{"compound": "amorphous InZnO_x (In/Zn = 1/2)", "system": "O atom (neighbours Zn at 1.98 Å (which has 4 O), Zn at 1.99 Å (4 O), Zn at 2.00 Å (4 O), In at 2.08 Å (5 O); 2.38 Å from the defect) at an O vacancy (charge +2; the missing O was bonded to 2 In and 2 Zn; nearest metals In at 2.4 Å, Zn at 2.5 Å, Zn at 2.7 Å, In at 2.8 Å and Zn at 2.9 Å)", "method": "LAK with a full core hole on r2SCAN geometries", "remark": "such values missed their lab check; a learned potential made the glass; includes a lasting rearrangement of the glass", "O K-edge XANES onset shift (same atom, with defect minus without) [eV]": -0.35, "O K-edge absorption centroid shift relative to the same atom without the defect [eV]": 0.03}
{"compound": "*CH₄ → *CH₃ + *H on Ni₂Al₃(101̄1) (Al-terminated)", "method": "rev-vdW-DF2", "TS C···H distance (bond cleavage) [angstrom]": 1.45, "magnitude of the imaginary frequency at the transition state in the rigid-slab approximation [cm-1]": 1303, "net Bader charge of the adsorbate at the transition state [e]": -0.71, "ZPVE correction to the forward barrier height [eV]": -0.15}
{"compound": "transfer of one oxygen atom from HCOOH* to the surface, leaving CHOH*, on Ir(211) initially covered with 1.6 EtCp groups/nm²", "system": "lateral cell area: 1.82 nm²", "method": "harmonic transition-state theory on RPBE//rev-vdW-DF2", "decadic logarithm of the forward rate coefficient in s⁻¹ at 200 °C": 4.7, "decadic logarithm of the forward rate coefficient in s⁻¹ at 300 °C": 6.1, "decadic logarithm of the forward rate coefficient in s⁻¹ at 400 °C": 7.0, "log10 of the site-normalized backward rate constant in s⁻¹ at unit coverages, 300 °C": -0.4}
{"compound": "the aqueous cleavage of the Y-O bond of Y(OH)F(H2O)-OY(OH)2(H2O) (a cluster model of Y2O3) by OH⁻", "system": "3 further explicit waters, etchant at 1 mol/L, hydrolysis", "method": "ωB97M-V/SMD//B3LYP-D4", "remark": "this method missed its lab check; the metal has fewer neighbors than in many solids, so may react far more easily than its film; the metal may hold too few waters; ωB97M-V's barriers on metals are below measured ones; forms with a further bridge, which can be much lower, were left out", "electronic part (gas phase) of the Gibbs activation barrier at 25 °C [kJ mol⁻¹]": 77.7, "ΔΔG‡_solv (continuum model, 25 °C) [kJ mol⁻¹]": -29.3, "zero-point correction to the Gibbs free energy barrier at 25 °C [kJ mol⁻¹]": -9.9, "thermal enthalpy term ΔH‡_therm of the Gibbs energy of activation at 25 °C [kJ mol⁻¹]": 2.5, "entropic component of the activation free energy (−TΔS, 25 °C) [kJ mol⁻¹]": -5.8}
{"compound": "gas-phase dissociative ionization e⁻ + Nb(O)H(OiPr)2 → Nb(O)H(OiPr)⁺ (rearranged) + OiPr + 2 e⁻", "method": "PBE0-D3(BJ)//ωB97X-D3(BJ)", "remark": "not checked against measurements; a ground state's spin is unsure", "thermochemical onset at 0 K [eV]": 12.08}
{"compound": "wurtzite GaN", "space_group": "P63mc", "system": "Mn on Ga's site next to a vacancy of N, net spin 4 μB at charge +3 and 3 μB at charge +2", "method": "r²SCAN", "remark": "the spin is unsure; one charge would lose its carrier to a band", "configuration-coordinate difference ΔQ between the q = +3 and q = +2 equilibrium geometries [amu^½ Å]": 3.74, "maximum displacement of any atom between the q = +3 and q = +2 geometries [angstrom]": 0.25}
{"compound": "bare TiN(100)", "system": "O atom (in OH; bonded to H, and to Ti of the surface) of the adsorbed product of the step H2O → OH* + H* (H2O dissociates at a bond to H), coverage 0.86 per nm²", "method": "PBEsol ΔSCF on r2SCAN+rVV10 geometries", "remark": "its lab check passed, but had no case like this; the product may have lower forms", "O 1s core-level binding energy relative to EF (calibrated against one experimental peak) [eV]": 530.66}
{"compound": "HfZrO4", "space_group": "Pc", "system": "F on O's site next to W on Hf's site, polar orthorhombic phase, Hf and Zr in alternate (001) planes, charge +1, spin 1, on the O site with 2 Hf and 1 Zr at a mean 2.11 Å, about C1 symmetry, nucleus: Zr with 7 O at 2.03 to 2.29 Å, 3.38 Å from the atom with the most spin", "method": "HSE06", "remark": "hardly checked against measurements for such a metal; the isotropic part is numerically unsure by about 3 MHz; the isotropic part lacks core polarization", "⁹¹Zr isotropic hyperfine coupling constant [MHz]": -7.69}
{"compound": "amorphous La₂O₃ network", "system": "reaction La-O + H2 → La-H + H-O of one molecule with one La-O bond, pristine state, typical 2.86 Å bond, attacked La [8 O], leaving O [4 La, 92°, 93° and 159° to the bond]", "method": "r2SCAN+rVV10", "remark": "a learned potential made the glass", "Bader charge on the attacked La atom [e]": 2.10, "Bader charge of the leaving oxygen [e]": -1.37}
{"compound": "hydroxylated wurtzite ZnO(0001) with a bridging OH density of 5.6 × 10¹⁴ cm⁻²", "system": "B atom (in B2H6; bonded to 4 H) of reacted B2H6 (rearranged), θ = 0.92 nm⁻²", "method": "r2SCAN on r2SCAN+rVV10 geometries", "remark": "the slab has an unscreened polarization field; other products may be lower", "ground-state q_Bader(B) [e]": 1.76, "Bader charge on core-ionised B, counting the hole's positive charge [e]": -0.01, "ΔN_Bader of the adsorbate (core-hole state minus ground state, overestimates charge transfer)": 0.22}
{"compound": "amorphous InGaO_x (In/Ga = 1/2)", "system": "O atom (bonded to 2 In and 2 Ga; 3.41 Å from the defect) at interstitial H (charge +1; as a hydroxyl; nearest metals Ga at 2.5 Å, In at 2.6 Å, Ga at 2.6 Å, In at 2.7 Å and In at 2.9 Å)", "method": "HSE06 on r2SCAN geometries", "remark": "such values missed their lab check; a learned potential made the glass", "¹⁷O quadrupole coupling constant (C_Q) [MHz]": 1.28}
{"compound": "α-Al2O3", "space_group": "R-3c", "system": "Ge on Al's site next to Y on Al's site, charge 0, spin 1/2, about C3 symmetry, nucleus: Al with 6 O at 1.83 to 2.00 Å, 3.6 Å from the atom with the most spin, mean of 3 alike", "method": "r2SCAN on HSE06 geometries", "remark": "this charge is never the stable one", "quadrupole coupling constant CQ(²⁷Al) [MHz]": 3.00, "Voronoi spin population of the atom [electrons]": 0.003}
{"compound": "oxidative addition reaction Rh(acac)(g) + HBr(g) → RhH(acac)Br(g)", "system": "acac: acetylacetonate", "method": "PW6B95-D3(BJ)//ωB97X-D3(BJ)", "remark": "the same calculation in ωB97M-V missed its lab check on activation energies; a ground state's spin is unsure", "H(TS) − H(separated reactants) at 298 K on the triplet (S = 1) surface [kJ mol⁻¹]": -35.6}
{"compound": "amorphous GaZnO_x (Ga/Zn = 1/2)", "system": "Zn atom (bonded to 4 O; 2.46 Å from the defect) at an O vacancy holding one H (charge -1; as H on metal; the missing O was bonded to 1 Ga and 2 Zn; nearest metals Zn at 1.5 Å, Ga at 1.6 Å, Zn at 1.9 Å, Ga at 3.2 Å and Zn at 3.2 Å)", "method": "LAK on r2SCAN geometries", "remark": "such values missed their lab check; a learned potential made the glass; metals trap two of the electrons, and in HSE06 such forms are almost never as stable as charge +1", "⁶⁷Zn NMR quadrupolar coupling parameter C_Q [MHz]": 26.1}
{"compound": "Si0.5Ge0.5(100)-(2×1), with one H on each dimer atom", "system": "Cl atom (in Cl3Zr; bonded to Zr; one of 3 alike) of the adsorbed product of the step Si-H* + ZrCl4 → Si-ZrCl3* + HCl, coverage 0.82 per nm²", "method": "r2SCAN ΔSCF on r2SCAN+rVV10 geometries", "remark": "not checked against measurements; one random arrangement of the alloy; the product may have lower forms", "Cl 2p3/2 binding energy minus that of Cl bonded to Zr in gaseous ZrCl₄ [eV]": -2.03, "initial-state contribution to the Cl 2p3/2 core-level shift relative to Cl bonded to Zr in gas-phase ZrCl₄ [eV]": -0.29, "final-state effect on the Cl 2p3/2 core-electron binding energy shift from Cl bonded to Zr in gaseous ZrCl₄ [eV]": -1.74}
{"compound": "CH₃CHCHNCH₃* → CH₃CCHNCH₃* + H* step on a θ-CuAl₂(101) slab with mixed Al/Cu termination", "method": "rev-vdW-DF2", "remark": "not checked against measurements; the surface itself rearranges", "reaction energy for separately adsorbed reactants and products [eV]": 0.12}
{"compound": "bixbyite In2O3", "space_group": "Ia-3", "system": "Sn on In's site next to a vacancy of In, on the In site with 6 O neighbours at a mean 2.18 Å and the In site with 6 O neighbours at a mean 2.19 Å, net spin 1 μB at charge +1 and 0 μB at charge 0", "method": "HISS", "remark": "one charge is never the lowest (negative U); the host also self-traps holes; such barriers missed their lab check, and real ones can be far lower", "classical barrier for hole capture at charge state 0 (configuration-coordinate diagram) [eV]": 0.12, "hole capture barrier from Marcus theory (initial charge state 0) [eV]": 0.09}
{"compound": "the reaction Ru(chd)(CO)3* → Ru(cyclo[CH2CHCHCHCHCH])(CO)3* + H* on Al-terminated RuAl(100) precovered with 1.2 chd per nm²", "system": "1.61 nm² cell, chd: 1,3-cyclohexadiene", "method": "rev-vdW-DF2", "remark": "this method missed its lab check on clean surfaces' barriers", "transition-state energy relative to the adsorbed reactant [eV]": 1.24}
{"compound": "beta-Ga2O3", "space_group": "C2/m", "system": "S on O's site next to Zn on Ga's site, charge 0, spin 1/2, on the Ga site with 4 O at a mean 1.84 Å and the O site with 3 Ga at a mean 1.91 Å, about Cs symmetry, nucleus: Ga with 4 O at 1.83 to 1.88 Å, 3.21 Å from the atom with the most spin, mean of 2 alike", "method": "HSE06", "remark": "this charge is never the stable one; the isotropic part lacks core polarization", "Fermi contact term for ⁶⁹Ga [MHz]": -13.2, "⁶⁹Ga anisotropic hyperfine parameter b (A∥ = a + 2b) [MHz]": 0.32}
{"compound": "otherwise chlorine-covered germanium (001)-(2×1) surface", "system": "reaction GeH2(g) → GeH2* (addition to dangling bonds; the Ge atom bridges the two sites) at the two atoms of one dimer (bare Ge and bare Ge), lateral cell area of 2.56 nm²", "method": "HSE06-D3(BJ)//r2SCAN+rVV10", "remark": "not checked against measurements", "overall reaction energy, from the separated reactants to the product [eV]": -2.75}
{"compound": "GaInO₄Zn", "space_group": "P2/m, monoclinic", "system": "Ga monovacancy complexed with a Hf substitutional on In (V_Ga–Hf_In), cations ordered, In site with 6 O at a mean 2.19 Å, net moment 0 μB at charge +2 and 1 μB at charge +1, taken in its metastable configuration at charge +2 and at charge +1", "method": "HSE06 + one-dimensional multiphonon theory", "remark": "the same atoms are lower as another defect; the spin is unsure; may be a broken-symmetry spin state; the carrier's state changes on the way, so the curve is extrapolated; the carrier changes its orbital on the way; from an extrapolated curve; other routes probably dominate; depends on where the coupling is taken; such values missed their lab check badly, and real capture can be far faster", "electron capture cross section by direct multiphonon emission at room temperature for the defect in charge state +2 [cm²]": 1.6e-18, "electron capture cross section by direct multiphonon emission at 150 K for the defect in charge state +2 [cm²]": 1.9e-19, "electron capture cross section by direct multiphonon emission at 450 K for the defect in charge state +2 [cm²]": 6.1e-18, "electron trapping coefficient at room temperature via direct multiphonon emission, trap charge state +2 prior to capture [cm³/s]": 3.7e-11, "apparent activation energy for thermally activated electron capture, from σn(T) near 300 K, capture at charge +2 [eV]": 0.09}
{"compound": "untwisted (0°) bilayer of MgCl₂ atop SnS₂ under in-plane interlayer translation from AbC AbC to AbC BcA", "system": "atomic planes listed from the bottom, A/B/C for anions, layers strained to share one in-plane unit cell", "method": "LDA", "remark": "not checked against measurements; the LDA lacks long-range dispersion", "interlayer binding energy for AbC AbC stacking [meV/Å²]": 7.47}
{"compound": "rock salt MgO", "system": "Mg monovacancy complexed with a Sc substitutional on Mg (V_Mg–Sc_Mg), most stable configuration of each charge state", "method": "HSEsol", "remark": "not checked against measurements", "lowest principal value of the defect elastic dipole, q = -1, Fermi energy at the valence-band maximum (expansion positive) [eV]": 4.8, "middle of the three eigenvalues of the elastic dipole P, charge state q = -1, Fermi level pinned at the VBM, P > 0 for expansion [eV]": 5.8, "highest principal component of the elastic dipole tensor, P_max (charge state -1, Fermi level at the valence band maximum, positive for expansion of the host) [eV]": 6.3}
{"compound": "hydrogen interstitial defect in a-In-Hf-O, In/Hf = 5/1", "system": "average for 4 sites where 2 In and 1 Hf surround the hydroxyl oxygen, Fermi energy at the conduction band edge, chemical potential set by ½H₂", "method": "HSE06", "remark": "a learned potential made the glass; not checked against measurements", "E^f (q = +1) [eV]": -0.71}